Compound & System & Theory & Remark & Result \\
\hline
TiN(111) ending in a complete oxygen layer at the would-be nitrogen sites, with every third O atom bonded to H & bis(ethylcyclopentadienyl)ruthenium adsorbed on a full inhibitor layer of trimethoxy(propyl)silane (bound by Si(nPr)(OMe)3 + H* → SiC5H13O2* + CH4O; 1.8 per nm²), less one molecule per cell,, 1.62 nm² of surface per supercell & rev-vdW-DF2//r2SCAN+rVV10 & not checked against measurements & energy change on adsorption of the intact molecule (negative if bound) -1.31 eV \\
a-HfO2 (6.7 OH/nm²) & reaction Hf(NMe2)4 → HfC8H24N4(H)* (in which the surface's O-H bond parts, with what it took from the surface in brackets; Hf(NMe2)4 = tetrakis(dimethylamido)hafnium) at a full inhibitor layer of 1,2-ethanedithiol (bound by ethanedithiol + OH* → C2H5S2* + H2O; 3.3 per nm²), 1.19 nm² of surface per supercell & ωB97M-V//r2SCAN+rVV10 & not checked against measurements; one patch of a glass that a learned potential made; other bonds change too & reaction energy to the adsorbed products, relative to the separated reactants -1.32 eV \\
a-SiO2 (4.1 OH/nm²) & reaction O-[C3H9Si]* + AlHMe2 → O-AlHMe* + [C3H9Si]Me (AlHMe2 = hydridodimethylaluminium) at a full inhibitor layer of (dimethylamino)trimethylsilane (bound by SiMe3(NMe2) + H* → SiC3H9* + C2H7N; 2.8 per nm²), less one molecule per cell,, 1.45 nm² of surface per supercell & optB88-vdW//r2SCAN+rVV10 & not checked against measurements; one patch of a glass that a learned potential made; the slab has a lower form & saddle-point energy relative to the isolated reactants 0.66 eV; transition-state energy relative to the adsorbed state 1.66 eV; reaction energy to the adsorbed products, relative to the separated reactants -0.43 eV; reaction energy to the fully separated products, referenced to the separated reactants -0.44 eV \\
clean tungsten (110) surface & reaction [C6H6N]* + HfCp2Cl2 → Cl* + [C6H6N]Hf(C5H5)2Cl* (HfCp2Cl2 = dichlorobis(cyclopentadienyl)hafnium) at a full inhibitor layer of aniline (bound by aniline → C6H6N* + ½ H2; 2.7 per nm²), less one molecule per cell,, 1.48 nm² supercell, gas pressure 10 Pa & transition-state theory on rev-vdW-DF2//r2SCAN+rVV10 & not checked against measurements; from a constrained structure, not a true saddle; with estimated vibrations & log10 k_fwd (k_fwd in s⁻¹, adsorbed reactant) at 250 °C -3.0 \\
clean ruthenium (0001) surface & tris(acetylacetonato)rhodium adsorbed on a full inhibitor layer of aniline (bound by aniline → C6H6N* + ½ H2; 1.9 per nm²), 1.57 nm² supercell, gas pressure 10 Pa & transition-state theory on optB88-vdW//r2SCAN+rVV10 & not checked against measurements; with estimated vibrations & log10(equilibrium coverage) of the molecularly adsorbed species at 250 °C, as a fraction of sites and with reactions neglected -4.5 \\